tetragonal Sr2Ca2Sb2O [I4/mmm, no. 139] | r2SCAN+rVV10 | volume 27.4 Å³/atom